{"compound": "Al2Ga2InP5", "space_group": "Imm2", "system": "-1.2% (010) biaxial strain", "method": "LDA", "m_e* [mₑ]": 0.36}
{"compound": "C11b CuHf2", "method": "PBE", "density ρ [g cm⁻³]": 12.38, "mean nearest-neighbor separation [angstrom]": 2.849, "length of lattice vector a [angstrom]": 3.176, "c [angstrom]": 11.19, "average nearest-neighbor distance at the 8-coordinate Cu site [angstrom]": 2.849, "measured": "a = 3.17, c = 11.133 Å (MoSi2 type)"}